r²SCAN run on Na3Li4Cu2Cl11 (P-1) finished: ΔEf = -1.65 eV per atom